DFT results

Crystal	Space group	Case	Functional	Remark	Result
CaZrB2O6	No. 148	-	r2SCAN meta-GGA	-	energy above the convex hull 9 meV per atom; atomisation energy per atom 6.89 eV atom⁻¹; calculated density 3.64 g/cc
Co3Ca2O8	No. 2	-	r²SCAN+U	-	cv at 298 K 0.603 J/g·K
Ba2GeP2	P21/c	at 300 K	r²SCAN+rVV10	-	phonon frequency below which 50% of the heat is carried 37 cm-1; phonon frequency below which 90% of the heat is carried 75 cm-1
Nb5Si3	No. 140	for T = 600 K	r2SCAN meta-GGA	-	50% quantile of the κL-weighted phonon frequency distribution for a 100 nm grain size 107 cm-1; 90% quantile of the κL-weighted phonon frequency distribution for a 100 nm grain size 190 cm-1
Na2S2O7	P-1	holes	r²SCAN with spin–orbit coupling	The holes are so heavy that they may hop rather than move in bands, which the calculation assumes	Seebeck coefficient (1e+18 cm⁻³ doping, 600 K) 778 μV/K; Seebeck coefficient (1e+19 cm⁻³ doping, 600 K) 580 μV/K; Seebeck coefficient (1e+20 cm⁻³ doping, 600 K) 381 μV/K; Seebeck coefficient (1e+21 cm⁻³ doping, 600 K) 182 μV/K
CuSbF6	No. 225	p-type carriers	HSE06 with spin–orbit coupling	-	Seebeck coefficient (1e+18 cm⁻³ doping, 900 K) -168 μV/K; Seebeck coefficient (1e+19 cm⁻³ doping, 900 K) -150 μV/K; Seebeck coefficient (1e+20 cm⁻³ doping, 900 K) 139 μV/K; Seebeck coefficient (1e+21 cm⁻³ doping, 900 K) 259 μV/K
MgBiO3	No. 146	-	r2SCAN meta-GGA	-	Mg–O nearest-neighbor distance 2.04 Å; Bi–O nearest-neighbor distance 2.10 Å
SnScFe2O6	No. 1	-	r²SCAN+U and HSE06	signs depend on the cell's orientation	piezo coefficient d31 0.9 pC/N; piezo coefficient d32 0.0 pC/N; piezo coefficient d33 0.6 pC/N; piezo coefficient d34 -0.8 pC/N; piezo coefficient d35 2.4 pC/N; piezo coefficient d36 -0.6 pC/N